Computed values

crystal & space group & theory & result \\
\hline
rhombohedral Cr$_{8}$Cu$_{3}$MnSe$_{16}$ & No. 160 & DFT (r2SCAN) & electrons per atom (filled shells, Cu 3d) 9.7; band centre from the Fermi level (filled shells, Cu 3d) -2.15 eV; electrons per atom (filled shells, Mn 3d) 5.3; band centre from the Fermi level (filled shells, Mn 3d) -3.34 eV; electrons per atom (filled shells, Cr 3d) 4.7; band centre from the Fermi level (filled shells, Cr 3d) -2.16 eV \\
orthorhombic O$_{13}$Pb$_{4}$Sb$_{2}$Zr$_{2}$ & No. 44 & DFT (r2SCAN) & electrons per atom (filled shells, Sb 5s) 0.7; band centre from the valence band top (filled shells, Sb 5s) -8.01 eV; electrons per atom (filled shells, Sb 5p) 1.0; band centre from the valence band top (filled shells, Sb 5p) -4.65 eV; electrons per atom (filled shells, O 2p) 5.0; band centre from the valence band top (filled shells, O 2p) -2.25 eV \\
tetragonal C$_{3}$Sb$_{4}$Sc$_{10}$ & No. 139 & DFT (r2SCAN) & electrons per atom (filled shells, Sc 3d) 1.9; band centre from the Fermi level (filled shells, Sc 3d) -2.62 eV; electrons per atom (filled shells, C 2p) 3.5; band centre from the Fermi level (filled shells, C 2p) -3.18 eV; electrons per atom (filled shells, Sb 5s) 1.6; band centre from the Fermi level (filled shells, Sb 5s) -10.40 eV \\
tetragonal InPt$_{2}$Rh & No. 119 & DFT (r2SCAN) & electrons per atom (filled shells, Pt 5d) 9.0; band centre from the Fermi level (filled shells, Pt 5d) -3.30 eV; electrons per atom (filled shells, Rh 4d) 8.4; band centre from the Fermi level (filled shells, Rh 4d) -2.23 eV; electrons per atom (filled shells, In 5s) 1.1; band centre from the Fermi level (filled shells, In 5s) -6.75 eV \\
Pd5PtSn2 & Pbam & DFT (r2SCAN) & electrons per atom (filled shells, Sn 5p) 2.4; band centre from the Fermi level (filled shells, Sn 5p) -4.35 eV \\
monoclinic CuKMnTe$_{3}$ & No. 11 & r²SCAN+rVV10 & electrons per atom (filled shells, Te 5s) 1.9; band centre from the Fermi level (filled shells, Te 5s) -11.28 eV; electrons per atom (filled shells, Te 5p) 4.7; band centre from the Fermi level (filled shells, Te 5p) -2.80 eV \\
rhombohedral CaRh$_{3}$Si$_{7}$ & No. 167 & DFT (r2SCAN) & electrons per atom (filled shells, Rh 4d) 8.4; band centre from the Fermi level (filled shells, Rh 4d) -3.45 eV; electrons per atom (filled shells, Si 3p) 2.7; band centre from the Fermi level (filled shells, Si 3p) -4.22 eV \\
tetragonal CuF$_{12}$Hg$_{3}$Rb$_{4}$ & No. 139 & r²SCAN+U & electrons per atom (filled shells, F 2p) 5.7; band centre from the valence band top (filled shells, F 2p) -3.20 eV \\
monoclinic B$_{3}$Ni$_{6}$Pt & No. 11 & DFT (r2SCAN) & electrons per atom (filled shells, Ni 3d) 8.8; band centre from the Fermi level (filled shells, Ni 3d) -2.30 eV; electrons per atom (filled shells, Pt 5d) 8.9; band centre from the Fermi level (filled shells, Pt 5d) -3.80 eV; electrons per atom (filled shells, B 2p) 2.7; band centre from the Fermi level (filled shells, B 2p) -4.83 eV \\
LiNpSn2Br8 & P2/m & r²SCAN+U & electrons per atom (filled shells, Np 6d) 1.7; electrons per atom (filled shells, Np 5f) 4.2; band centre from the valence band top (filled shells, Np 5f) -0.54 eV; electrons per atom (filled shells, Sn 5s) 2.0; band centre from the valence band top (filled shells, Sn 5s) -5.31 eV; electrons per atom (filled shells, Sn 5p) 1.4 \\
cubic CuGaIrMg & No. 216 & DFT (r2SCAN) & electrons per atom (filled shells, Ir 5d) 8.4; band centre from the Fermi level (filled shells, Ir 5d) -2.82 eV; electrons per atom (filled shells, Cu 3d) 9.8; band centre from the Fermi level (filled shells, Cu 3d) -3.50 eV; electrons per atom (filled shells, Ga 4s) 1.3; band centre from the Fermi level (filled shells, Ga 4s) -7.73 eV \\
triclinic C$_{14}$H$_{15}$BrINO$_{2}$ & No. 2 & r²SCAN+rVV10 & electrons per atom (filled shells, N 2p) 3.6; band centre from the valence band top (filled shells, N 2p) -6.47 eV; electrons per atom (filled shells, I 5p) 4.9; band centre from the valence band top (filled shells, I 5p) -2.20 eV; electrons per atom (filled shells, Br 4p) 5.0; band centre from the valence band top (filled shells, Br 4p) -3.13 eV \\